Simulation summary

## ScAlN2 [P4/mmm]
PBEsol on HSE06 bands + spin-orbit coupling results
direction-averaged hole drift mobility at 300 K: 296.1 cm² V⁻¹ s⁻¹
hole mobility perpendicular to the c axis at 300 K: 387.1 cm² V⁻¹ s⁻¹
c-axis hole mobility at 300 K: 114.3 cm² V⁻¹ s⁻¹
hole mobility parallel to the applied stress at 300 K: 387.1 cm² V⁻¹ s⁻¹
average hole mobility perpendicular to the stress at 300 K: 250.7 cm² V⁻¹ s⁻¹

## IrHg₂ [P4/mmm, no. 123]
r2SCAN meta-GGA results
average DOS within approximately ±0.2 eV of the Fermi level: 0.455 states/eV per atom